Computed values

CuPt-ordered GaInP2, (11-20) surface plane, 4.1 Å slab by PET-MAD-S 1.6 (machine-learned potential) → surface energy σ 0.60 J/m²